L12 Al3Sc (monocrystalline, zero surface specularity, mean over crystallographic orientations) was studied in r2SCAN + a Boltzmann size-effect model (remark: not checked against measurements; its bulk resistivity comes from a calculation that missed its lab check), where its line resistivity at 295 K (5 nm CD, aspect ratio 1) equals 31.5 micro-ohm cm, its line resistivity at 295 K (10 nm CD, aspect ratio 1) equals 18.9 micro-ohm cm, its line resistivity at 295 K (20 nm CD, aspect ratio 1) equals 12.4 micro-ohm cm and its line resistivity at 295 K (50 nm CD, aspect ratio 1) equals 8.51 micro-ohm cm.
Within PBEsol on rescaled r2SCAN geometries, a pair of substitutional W and S atoms on the Cu sublattice of cubic Cu (Fm-3m) (108-site supercell, 3.96 Å apart, on lattice sites 3.57 Å apart, sharing no host neighbours) (remark: the same calculation in r2SCAN missed its lab check on indium's pairs in Cu and Ag; the interaction reaches far, so further shells and periodic images may matter) is found to have a binding energy of the complex (positive if association is favoured) of -0.152 eV.